First-principles data

[optB88-vdW//r²SCAN+rVV10] a-Al2O3 with a surface OH coverage of 7.2 per nm², reaction O-[C4H12NSi]* + AlMe2(OiPr) → O-AlMe(OiPr)* + [C4H12NSi]Me (AlMe2(OiPr) = isopropoxodimethylaluminium) at a full inhibitor layer of bis(dimethylamino)dimethylsilane (bound by SiMe2(NMe2)2 + H* → SiC4H12N* + C2H7N; 1.8 per nm²), less one molecule per cell,, 1.11 nm² supercell (remark: not checked against measurements; from a constrained structure, not a true saddle; one patch of a glass that a learned potential made; other bonds change too; the slab has a lower form): transition-state level, with the zero of energy at the separated reactants = -0.74 eV, E_TS − E_IS, with the adsorbed state as initial state (IS) = 1.79 eV
[rev-vdW-DF2//r²SCAN+rVV10] clean (111) surface of copper, reaction Hf(NMe2)4 → C8H23HfN4* + H* (by C-H scission; Hf(NMe2)4 = tetrakis(dimethylamido)hafnium) at a full inhibitor layer of 1-octanethiol (bound by OctSH → C8H17S* + ½ H2; 6.1 per nm²), 1.48 nm² supercell (remark: not checked against measurements; a structure isn't fully relaxed; a surface atom is drawn up, over an unknown barrier; from a constrained structure, not a true saddle; its electronic state is in doubt): transition-state level, with the zero of energy at the separated reactants = 3.97 eV, E_TS − E_IS, with the adsorbed state as initial state (IS) = 4.42 eV
[HSE06-D3(BJ)//r²SCAN+rVV10] amorphous Si3N4, surface groups: 4.3 NH2/nm² + 4.3 NH/nm², reaction Ru(tmm)(CO)3 → Ru(tmm)(CO)2* + CO (Ru(tmm)(CO)3 = tricarbonyl(trimethylenemethane)ruthenium) at a full inhibitor layer of butyltrihydroxysilane (bound by Si(nBu)(OH)3 + NH2* → SiC4H11O3* + NH3; 3.4 per nm²), 1.16 nm² supercell (remark: not checked against measurements; from a constrained structure, not a true saddle; its edge-sharing tetrahedra may be unusually reactive; one patch of a glass that a learned potential made; the slab has a lower form): transition-state level, with the zero of energy at the separated reactants = 3.99 eV, E_TS − E_IS, with the adsorbed state as initial state (IS) = 4.52 eV, shift of the transition-state energy by the inhibitor, inhibited less uninhibited surface, each at its best site = 3.14 eV
[r²SCAN+rVV10] a-SiO2 with a surface OH coverage of 4.1 per nm², reaction O-[C5H13O2Si]* + Hf(MeCp)2Me(OMe) → O-Hf(MeCp)2(OMe)* + [C5H13O2Si]Me (Hf(MeCp)2Me(OMe) = methoxo(methyl)bis(methylcyclopentadienyl)hafnium) at a full inhibitor layer of trimethoxy(propyl)silane (bound by Si(nPr)(OMe)3 + H* → SiC5H13O2* + CH4O; 2.8 per nm²), less one molecule per cell,, 1.45 nm² supercell (remark: not checked against measurements; a spectator ligand has slipped on or left its metal; an unconfirmed saddle; one patch of a glass that a learned potential made; the slab has a lower form): transition-state level, with the zero of energy at the separated reactants = 1.56 eV, E_TS − E_IS, with the adsorbed state as initial state (IS) = 2.44 eV